r²SCAN+U run on Mn2Fe3Sb(PO4)6 (R3) finished: effective density of valence states at 300 K = 3.2e+20 per cm³, distance to the next valence band of its spin = 0.00 eV, distance to the valence top of the other spin = 0.39 eV
r2SCAN run on YPt4Au8 (I4/mmm) finished: mean Bader basin volume (Y) = 15.3 Å³, mean Bader basin volume (Pt) = 17.2 Å³, mean Bader basin volume (Au) = 19.4 Å³
r²SCAN shifted to the HSE06 gap run on Ba2CuF6 (Cmce) finished: refractive index at 589 nm (along a) = 1.55, refractive index at 589 nm (along b) = 1.59, refractive index at 589 nm (along c) = 1.58
r2SCAN run on CrMn2CuN (P-4m2) finished: mean Bader charge (Cr) = 0.83 e, mean Bader charge (Mn) = 0.77 e, mean Bader charge (Cu) = -0.69 e, mean Bader charge (N) = -1.69 e
r²SCAN+U run on A-site-ordered perovskite ErCu3Fe4O12 finished: bulk modulus = 213 GPa
r²SCAN+rVV10 run on Ba2Y2Bi2S (I4/mmm) finished: permittivity at 633 nm (ε1) = 7.5, permittivity at 633 nm (ε2) = 9.5
HSE06 run on KNaNdNbO5 (P4/nmm) (remark: 4f levels left out) finished: theoretical band gap = 4.9 eV
r²SCAN+rVV10 run on Ba5PbI4 (I4/m) finished: electrons per atom (filled shells, I 5p) = 5.7, band centre from the Fermi level (filled shells, I 5p) = -5.56 eV